Computed values

hafnium dioxide [No. 29], aluminum-titanium pair (Al_Hf–Ti_Hf), charge 0, spin 1/2, about C1 symmetry, nucleus: O with 1 Al at 2.01 Å, 2 Hf at 2.05 to 2.17 Å and 1 O at 2.26 Å, 2.26 Å from the atom with the most spin / r2SCAN on HSE06 geometries (remark: a lower, rearranged state exists; the electron may be partly the host's own) / eQV_zz/h at the ¹⁷O nucleus -2.92 MHz / net spin within the atom's Voronoi cell 0.248 electrons
beta-gallia [No. 12], molybdenum replacing gallium (Mo_Ga), charge 0, spin 3/2, on the Ga site with 6 O at a mean 2.00 Å, about Cs symmetry, nucleus: O with 2 Ga at 1.82 Å and 1 Mo at 2.06 Å, 2.06 Å from the atom with the most spin / r2SCAN on HSE06 geometries / eQV_zz/h at the ¹⁷O nucleus 5.87 MHz / net spin within the atom's Voronoi cell 0.096 electrons
monoclinic zirconium oxide [No. 14], hafnium-nitrogen pair (Hf_Zr–N_O), charge 0, spin 1/2, on the O site with 3 Zr at a mean 2.09 Å, about C1 symmetry, nucleus: O with 3 Zr at 2.04 to 2.17 Å, 2.79 Å from the atom with the most spin / HSE06 hybrid DFT (remark: this charge is never the stable one; the sign means little, as η is near 1) / eQV_zz/h at the ¹⁷O nucleus -0.80 MHz / quadrupolar asymmetry parameter η_Q 0.92
α-Al2O3 [R-3c], Y on Al's site next to interstitial H, charge 0, spin 1/2, about C1 symmetry, nucleus: O with 3 Al at 1.83 to 1.96 Å, 1 H at 2.00 Å and 1 Y at 2.07 Å, 2.0 Å from the atom with the most spin / r2SCAN on HSE06 geometries (remark: this charge is never the stable one) / eQV_zz/h at the ¹⁷O nucleus 3.26 MHz / net spin within the atom's Voronoi cell 0.047 electrons
HfZrO4 [Pc], W on Hf's site, polar orthorhombic phase, Hf and Zr in alternate (001) planes, charge 0, spin 1, about C1 symmetry, nucleus: O with 1 Hf at 2.05 Å, 1 W at 2.12 Å and 1 Zr at 2.13 Å, 2.12 Å from the atom with the most spin / r2SCAN on HSE06 geometries / eQV_zz/h at the ¹⁷O nucleus 2.28 MHz / net spin within the atom's Voronoi cell 0.059 electrons
magnesia, technetium replacing magnesium (Tc_Mg), charge 0, spin 1/2, about D4h symmetry, nucleus: O with 5 Mg at 2.03 to 2.09 Å and 1 Tc at 2.21 Å, 2.21 Å from the atom with the most spin, mean of 2 alike / r2SCAN on HSE06 geometries / eQV_zz/h at the ¹⁷O nucleus -2.38 MHz / net spin within the atom's Voronoi cell -0.005 electrons